Calculations on HfSnO4 (P-4m2) with GW (G0W0 from PBE) yield a theoretical direct band gap of 3.058 eV.

Calculations on Nb1 S4 W1 (#8) with GFN1-xTB (tight binding) yield an atomic volume of 16.3 Å^3/atom.

With HSE06@PBE, we obtain for C8 Pb1 Si7 (#6) a theoretical direct band gap of 1.890 eV.

Calculations on RhCo2 (C2/m) (-3% uniaxial strain along [010], other dimensions held) with PET-OMat-S (machine-learned potential) yield a strain energy per atom of 8.569 meV/atom and a stress along the uniaxial loading direction (positive for tension) of -8.038 GPa.